Simulation summary

[r2SCAN] Ag2GeS3 (Cmc21): Frohlich mass (hole) = 0.97 m_e, Frohlich mass (electron) = 0.18 m_e